Task: estimate the rSCAN result for Al1 Ca2 O6 Ta1 (P4/mmm).
Answer: theoretical direct band gap 2.662 eV

Q: What does GGA-PBE give for ordered WGe0.2Si1.8 (Fmm2)?
A: The mean atomic volume is 13.9 Å^3/atom.

Task: estimate the GGA-PBEsol result for Mg5 O6 Zn1 (C2/m) (biaxial ε∥ = +2.4%, (001) plane).
Answer: largest Mg–ligand distance in the first coordination shell 2.162 Å and relative change in the (001) interplanar spacing -1.547 %

Q: What does PET-MAD-S 1.6 (machine-learned potential) give for Ru3Pt (P-6m2)?
A: The mean atomic volume is 14.0 Å^3/atom.

Q: What does GGA-PBEsol give for ordered AlAs0.5Sb0.5 (R3m) (+3% [11-20] uniaxial strain, lateral dimensions fixed) (remark: doubtful: the gap is so narrow that the bands may be crossed or inverted)?
A: The theoretical energy gap is 0.12 eV.

Q: What does GGA-PBE give for rock salt zirconium(III) nitride (Fm-3m) (biaxial ε∥ = +1.5%, (001) plane)?
A: The average DOS within approximately ±0.2 eV of the Fermi level is 0.344 states/eV per atom, the mean Fermi velocity ⟨vF⟩ is 9.820 10⁵ m/s, the strain energy per atom is 9.263 meV atom⁻¹ and the avg. in-plane stress (+ = tension) is 7.899 GPa.

Q: What does MS2 give for RuCo3Cu2 (Pmmm)?
A: The theoretical energy gap is 0.00 eV.

Q: What does LDA+U give for ordered Hf0.75Ti0.25O2 (C222) (ε_biax = +2% in the (001) plane, all other strains zero) (remark: doubtful)?
A: The direction-averaged hole mass mh (harmonic mean) is 2.323 m0.

Task: estimate the GGA-PBE result for Nb1 Si2 Ti1 (Cmmm).
Answer: enthalpy of formation -0.43 eV per atom

Task: estimate the PET-OMat-S (machine-learned potential) result for ordered In0.5Ga0.5As0.5Sb0.5 (R3m) (biaxial ε∥ = -2%, (0001) plane).
Answer: mean atomic volume 29.3 Å^3/atom

Task: estimate the WC result for LaYCo4P4 (C2/m) (no spin) (remark: doubtful: it includes the strain energy of another functional's geometry).
Answer: total energy with respect to the ferromagnetically initialised solution 58.61 meV per Co atom

Task: estimate the LDA result for La1 O6 Sc2 Y1 (Cm) (biaxial ε∥ = +1%, (001) plane).
Answer: theoretical energy gap 3.26 eV

Q: What does GGA-PBE give for Bi1 Hg1 N1 Si1 (P3m1)?
A: The average DOS within approximately ±0.2 eV of the Fermi level is 0.169 states/eV per atom, the mean Fermi velocity ⟨vF⟩ is 3.073 10⁵ m/s, the Hill shear modulus is 14.76 GPa, the modulus of elasticity (Hill average) is 40.36 GPa, the elastic stiffness constant C11 is 83.70 GPa and the elastic stiffness constant C12 is 38.87 GPa.

Task: estimate the GGA-PBE result for N2 Sn1 Ti1 (R-3m) (at 10 GPa).
Answer: average DOS within approximately ±0.2 eV of the Fermi level 0.172 states/eV per atom and mean Fermi velocity ⟨vF⟩ 2.733 10⁵ m/s

Task: estimate the PBE+U result for Eu2 In8 Ir1 (P4/mmm).
Answer: enthalpy of formation -0.34 eV per atom

Task: estimate the LDA result for C2 Pd1 Rb2 (P-3m1) (constrained to the K2PdC2 lattice).
Answer: static εr 9.8